Calculations on ordered Ag₈Si₀.₅Ge₀.₅ (C2/m) with AM05 (remark: doubtful: it includes the strain energy of another functional's geometry) yield a ΔH_mix relative to Ag₈Ge (I4/mmm) and Ag₈Si (I4/mmm) of 0.451 meV/atom.